Simulation summary

When the reaction O-TiBr3* + H2O → O-TiBr2(OH)* + HBr (co-reactant's ligand exchange; following O-H* + TiBr4 → O-TiBr3* + HBr; the grafted Ti is bonded to one O of the surface) on α-cristobalite SiO2(101) with 4.9 single silanols per nm² (1.63 nm² cell) is calculated with transition-state theory on HSE06-D3(BJ)//r2SCAN+rVV10 with a ωB97M-V cluster correction (remark: r2SCAN+rVV10 missed its lab check on barriers), the common logarithm of the reaction rate in s⁻¹ per open site under 1 Torr of reactant gas at 200 °C is 0.9, the common logarithm of the reaction rate in s⁻¹ per open site under 1 Torr of reactant gas at 300 °C is 0.8, the common logarithm of the reaction rate in s⁻¹ per open site under 1 Torr of reactant gas at 400 °C is 0.7, the log10 of the rate constant (s⁻¹) for reaction from the adsorbed state at 100 °C is -0.3, the log10 of the rate constant (s⁻¹) for reaction from the adsorbed state at 200 °C is 2.3 and the log10 of the rate constant (s⁻¹) for reaction from the adsorbed state at 300 °C is 4.0.